DFT results

[PBEsol] Ti2Ta2Nb2C3 (C2/m), (001)-oriented surface, thickness t = 14.5 Å: surface energy = 2.69 J/m2